Computed values

## O diffusion along the coincidence interface of Ir(111) with Si-terminated 3C-SiC(111), matched at 4:3 surface cells, rotated by 30°, SiC strained by 1.9% and 1.9%
PBEsol results
remark: the same calculation in r2SCAN missed its lab check; an idealized interface
activation energy for diffusion along [1̄01] (including any defect formation energy): 1.69 eV
activation energy for diffusion along [12̄1] (including any defect formation energy): 1.69 eV
minimum activation energy over directions, referenced to bulk diffusion: -0.96 eV
Q_gb − Q_v + E_seg (minimum over directions, E_seg < 0 for segregation): -3.53 eV

## Si diffusion along the Σ3 (112)[1-10] symmetric tilt grain boundary in fcc Cu
r²SCAN results
remark: this method missed its lab check
activation energy for diffusion along [11̄0] (including any defect formation energy): 1.28 eV
activation energy for diffusion along [111̄] (including any defect formation energy): 1.57 eV
minimum activation energy over directions, referenced to bulk diffusion: -0.54 eV
Q_gb − Q_v + E_seg (minimum over directions, E_seg < 0 for segregation): -0.69 eV